Calculated properties

Task: estimate the r²SCAN+U shifted to the HSE06 gap result for triclinic Ca₃Co₂Te₂O₁₂ in P1, no. 1.
Answer: n(589 nm) at 43° from the a axis 2.11, n (λ = 589 nm, E at 5° to c) 2.16 and refractive index at 589 nm in a direction 45° from the b axis 2.47

Q: What does r²SCAN shifted to the HSE06 gap give for trigonal NaMgRhF₆ in P-31c, no. 163?
A: The refractive index perpendicular to the c axis at 589 nm is 1.54 and the index of refraction for c-polarized light (589 nm) is 1.50.

Task: estimate the r²SCAN+rVV10 shifted to the HSE06 gap result for K3Sm2SbTe6 in C2/m.
Answer: refractive index at 589 nm normal to the ab plane 2.92, refractive index na at 589 nm 3.54 and real part of the refractive index for E ∥ b at 589 nm 3.54

Q: What does r²SCAN+rVV10 shifted to the HSE06 gap give for monoclinic C₆H₁₂CaO₁₂Zn in C2/c, no. 15?
A: The n(589 nm) at 3° from the a axis is 1.51, the real part of the refractive index for E ∥ b at 589 nm is 1.62 and the refractive index at 589 nm nearly normal to the ab plane is 1.68.

Q: What does r²SCAN+U shifted to the HSE06 gap give for monoclinic KPb₂MoF₈ in P2/m, no. 10?
A: The n(589 nm) at 34° from the a axis is 1.74, the n (λ = 589 nm, E at 40° to c) is 1.77 and the real part of the refractive index for E ∥ b at 589 nm is 1.78.

Task: estimate the r²SCAN+rVV10 shifted to the HSE06 gap result for C8H18O12U in P-1.
Answer: refractive index at 589 nm in a direction 40° from the b axis 1.56, refractive index at 589 nm in a direction 50° from the b axis 1.61 and n (λ = 589 nm, E at 13° to c) 1.64

Task: estimate the r²SCAN+U shifted to the HSE06 gap result for beta-NiB₄O₇.
Answer: refractive index na at 589 nm 1.75, real part of the refractive index for E ∥ b at 589 nm 1.75 and index of refraction for c-polarized light (589 nm) 1.77

Q: What does r²SCAN shifted to the HSE06 gap give for LiMoO2(PO4) in Pbcn?
A: The refractive index na at 589 nm is 1.81, the real part of the refractive index for E ∥ b at 589 nm is 1.89 and the index of refraction for c-polarized light (589 nm) is 1.94.

Q: What does r²SCAN shifted to the HSE06 gap give for tetragonal Li₂BaTiS₄ in I-42m, no. 121?
A: The refractive index perpendicular to the c axis at 589 nm is 2.35 and the index of refraction for c-polarized light (589 nm) is 2.38.

Q: What does r²SCAN+rVV10 shifted to the HSE06 gap give for trigonal Li₂Pb₂WO₆ in P-3, no. 147?
A: The refractive index perpendicular to the c axis at 589 nm is 2.30 and the index of refraction for c-polarized light (589 nm) is 2.34.

Task: estimate the r²SCAN shifted to the HSE06 gap result for monoclinic NaLi₂BeF₆ in C2/c, no. 15.
Answer: n (λ = 589 nm, E at 27° to c) 1.30, real part of the refractive index for E ∥ b at 589 nm 1.30 and n(589 nm) at 55° from the a axis 1.56

Q: What does r²SCAN shifted to the HSE06 gap give for K3Sr2PtO6 in C2/m?
A: The n(589 nm) at 48° from the a axis is 1.22, the real part of the refractive index for E ∥ b at 589 nm is 1.73 and the n (λ = 589 nm, E at 29° to c) is 1.89.